Crystal & Symmetry & Method & Result \\
\hline
Mg2AgGa9 & P4/mmm & r²SCAN & absorption cross section per unit volume of a small sphere in water from 400 to 700 nm 4.4 μm²/μm³; absorption cross section per unit volume of a small sphere in water from 700 to 1350 nm 0.85 μm²/μm³ \\
C$_{32}$H$_{30}$Cl$_{2}$N$_{6}$Pd & C2 & r2SCAN+rVV10 shifted to the HSE06 gap & direct absorption onset at α = 1 μm⁻¹ 4.50 eV; calculated onset energy in excess of the band gap E$_{g}$ 0.09 eV; direct absorption onset at α = 10 μm⁻¹ 4.64 eV; direct-transition absorption coefficient α(589 nm) 0.00 per μm; theoretical maximum power conversion efficiency of a 0.5 μm thick solar cell from direct absorption 0.0 % \\